Calculations on Mg2ZnNiO4 (space group Cmmm) with DFT (PBEsol) (remark: not the ground state) yield a ΔH_f of -1.9 eV atom⁻¹.
With vdW-DF2, we obtain for rhombohedral TaTi3V6W2 (space group R3m, #160) (remark: doubtful: it includes the strain energy of another functional's geometry) a ΔH_f of 0.0 eV atom⁻¹.
With r2SCAN+D4, we obtain for orthorhombic AgAlTeSe (space group I2_12_12_1, #24) (remark: doubtful: it includes the strain energy of another functional's geometry) a ΔH_f of -0.6 eV atom⁻¹.
With SOGGA, we obtain for ZrTaAlC (space group Imm2) (remark: doubtful: it includes the strain energy of another functional's geometry) a ΔH_f of -0.6 eV atom⁻¹.
With OFR2, we obtain for tetragonal MgHfIr2 (space group P4/mmm, #123) (remark: doubtful: it includes the strain energy of another functional's geometry) a ΔH_f of -0.8 eV atom⁻¹.
With rVV10, we obtain for an ultrathin sheet of monoclinic Bi2OS2 (space group C2/m, #12) (1 layer) a ΔH_f of -0.6 eV atom⁻¹.
Calculations on monoclinic HfZr6Ti5Fe2Se4 (space group Cm, #8) with r2SCAN+rVV10 yield a ΔH_f of -0.7 eV atom⁻¹.
Calculations on tetragonal Mg2Hg4MnZnTe8 (space group I-42m, #121) with DFT (PBEsol) yield a ΔH_f of -0.3 eV atom⁻¹.